r2SCAN+rVV10//rev-vdW-DF2 gives the reaction H2O* → OH* + H* on Si-terminated PtSi(011) (axes b < a < c) precovered with 15.8 Si per nm² (1.58 nm² cell) (remark: the same calculation in rev-vdW-DF2 missed its lab check on clean surfaces' barriers; the surface itself rearranges; the layer rearranges into a lower form than its reference; an adsorbed state may be short-lived; the search may have missed a lower arrangement of the layer) an Ea of the reverse step, with the products adsorbed apart as the reference of 1.76 eV. optB88-vdW//rev-vdW-DF2 predicts that the dissociation step O₂(a) → 2 O(a) over Rh(211) with an acac surface density of 1.7 nm⁻² (1.78 nm² cell, acac: acetylacetonate) (remark: the same calculation in rev-vdW-DF2 missed its lab check on clean surfaces' barriers) has an Ea of the reverse step, with the products adsorbed apart as the reference of 2.61 eV. r2SCAN+rVV10//rev-vdW-DF2 predicts that the reaction Al(CH3)3* → Al(CH3)2* + CH3* on Al-terminated RuAl(100) precovered with 11.2 CO per nm² (1.07 nm² cell) (remark: the same calculation in rev-vdW-DF2 missed its lab check on clean surfaces' barriers; the layer rearranges into a higher form than its reference, and a lower one may exist; an adsorbed state may be short-lived; the surface itself rearranges; the path may rise further; only an estimate, as no saddle converged) has an Ea of the reverse step, with the products adsorbed apart as the reference of 2.48 eV. optB88-vdW//rev-vdW-DF2 gives the reaction CHC* → C2* + H* on Ru(0001) precovered with 11.8 F per nm² (1.02 nm² cell) (remark: the same calculation in rev-vdW-DF2 missed its lab check on clean surfaces' barriers; the layer rearranges into a higher form than its reference, and a lower one may exist) an Ea of the reverse step, with the products adsorbed apart as the reference of 0.58 eV.